DFT results

cubic diamond (carbon), interstitial Cu (Cu_i), 1 × 10²⁰ cm⁻³ defects in the -2 charge state, 1 unpaired electron each, excluding scattering by free carriers / HSE06 (partly with r2SCAN force constants) + T-matrix and Boltzmann transport (remark: the same calculation in r2SCAN missed its lab check on dopants that give free carriers; leaves out scattering by the defect's spin or reorientation; from a small supercell, whose images affect the defect strongly) / mean inverse phonon lifetime at 4 THz from defect-induced force-constant changes alone 1.6 ns⁻¹ / mean inverse phonon lifetime at 6 THz from defect-induced force-constant changes alone 9.9 ns⁻¹ / mean inverse phonon lifetime at 8 THz from defect-induced force-constant changes alone 43 ns⁻¹ / mean inverse phonon lifetime at 12 THz from defect-induced force-constant changes alone 200 ns⁻¹ / mean inverse phonon lifetime at 16 THz from defect-induced force-constant changes alone 260 ns⁻¹ / mean inverse phonon lifetime at 24 THz from defect-induced force-constant changes alone 190 ns⁻¹
wurtzite indium nitride, interstitial O (O_i), 1 × 10²⁰ cm⁻³ defects in the +1 charge state, 1 unpaired electron each, excluding scattering by free carriers / r2SCAN + T-matrix and Boltzmann transport (remark: this method missed its lab check on dopants that give free carriers; the defect's scattering is probably a little low; leaves out scattering by the defect's spin or reorientation; rough, as an atom is too loosely held to be harmonic) / mean inverse phonon lifetime at 0.5 THz from defect-induced force-constant changes alone 0.019 ns⁻¹ / mean inverse phonon lifetime at 1 THz from defect-induced force-constant changes alone 0.45 ns⁻¹ / mean inverse phonon lifetime at 1.5 THz from defect-induced force-constant changes alone 4.8 ns⁻¹ / mean inverse phonon lifetime at 2 THz from defect-induced force-constant changes alone 45 ns⁻¹ / mean inverse phonon lifetime at 3 THz from defect-induced force-constant changes alone 54 ns⁻¹ / mean inverse phonon lifetime at 4 THz from defect-induced force-constant changes alone 36 ns⁻¹
zincblende zinc selenide [F-43m], substitutional H impurity at the Se site (HSe), off-centre H configuration, q = +1, n_def = 1 × 10^20 cm^-3, phonon–electron scattering omitted / HSE06 (partly with r2SCAN force constants) + T-matrix and Boltzmann transport (remark: the same calculation in r2SCAN missed its lab check on dopants that give free carriers; the defect's scattering is probably a little low) / mean inverse phonon lifetime at 0.5 THz from defect-induced force-constant changes alone 0.33 ns⁻¹ / mean inverse phonon lifetime at 1 THz from defect-induced force-constant changes alone 12 ns⁻¹ / mean inverse phonon lifetime at 1.5 THz from defect-induced force-constant changes alone 110 ns⁻¹ / mean inverse phonon lifetime at 2 THz from defect-induced force-constant changes alone 69 ns⁻¹ / mean inverse phonon lifetime at 3 THz from defect-induced force-constant changes alone 63 ns⁻¹
ZnInGaO4 [R3m], interstitial H, ordered model, charge +1, no free-carrier scattering, 1e20 defects/cm³ / PBEsol (partly with r2SCAN force constants) + T-matrix and Boltzmann transport (remark: the same calculation in r2SCAN missed its lab check on dopants that give free carriers; the defect's scattering is probably a little low; the real, disordered material conducts heat much less well; rough, as an atom is too loosely held to be harmonic) / mean inverse phonon lifetime at 1 THz from defect-induced force-constant changes alone 2.6 ns⁻¹ / mean inverse phonon lifetime at 1.5 THz from defect-induced force-constant changes alone 26 ns⁻¹ / mean inverse phonon lifetime at 2 THz from defect-induced force-constant changes alone 100 ns⁻¹
wurtzite ZnO [P63mc], Ba on Zn's site, neutral, 1e20 defects/cm³ / r2SCAN + T-matrix and Boltzmann transport (remark: this method missed its lab check) / mean inverse phonon lifetime at 1.5 THz from defect-induced force-constant changes alone 30 ns⁻¹ / mean inverse phonon lifetime at 2 THz from defect-induced force-constant changes alone 160 ns⁻¹ / mean inverse phonon lifetime at 3 THz from defect-induced force-constant changes alone 63 ns⁻¹ / mean inverse phonon lifetime at 4 THz from defect-induced force-constant changes alone 45 ns⁻¹
bixbyite In2O3 [Ia-3], Au on In's site, S6-symmetric In site, neutral, 1e20 defects/cm³ / HSE06 (partly with r2SCAN force constants) + T-matrix and Boltzmann transport (remark: the same calculation in r2SCAN missed its lab check) / mean inverse phonon lifetime at 0.5 THz from defect-induced force-constant changes alone 0.025 ns⁻¹ / mean inverse phonon lifetime at 1 THz from defect-induced force-constant changes alone 0.33 ns⁻¹ / mean inverse phonon lifetime at 1.5 THz from defect-induced force-constant changes alone 1.4 ns⁻¹ / mean inverse phonon lifetime at 2 THz from defect-induced force-constant changes alone 4.4 ns⁻¹ / mean inverse phonon lifetime at 3 THz from defect-induced force-constant changes alone 26 ns⁻¹ / mean inverse phonon lifetime at 4 THz from defect-induced force-constant changes alone 48 ns⁻¹
beta-Si3N4 [P63/m], C on N's site, 2c (on the threefold axis) N site, charge +1, C relaxed off the site, no free-carrier scattering, 1e20 defects/cm³ / PBEsol (partly with r2SCAN force constants) + T-matrix and Boltzmann transport (remark: the same calculation in r2SCAN missed its lab check on dopants that give free carriers; the defect's scattering is probably a little low; this method makes the pure crystal's conductivity far too high) / mean inverse phonon lifetime at 2 THz from defect-induced force-constant changes alone 0.44 ns⁻¹ / mean inverse phonon lifetime at 3 THz from defect-induced force-constant changes alone 3.6 ns⁻¹ / mean inverse phonon lifetime at 4 THz from defect-induced force-constant changes alone 5.5 ns⁻¹ / mean inverse phonon lifetime at 6 THz from defect-induced force-constant changes alone 46 ns⁻¹ / mean inverse phonon lifetime at 8 THz from defect-induced force-constant changes alone 93 ns⁻¹ / mean inverse phonon lifetime at 12 THz from defect-induced force-constant changes alone 100 ns⁻¹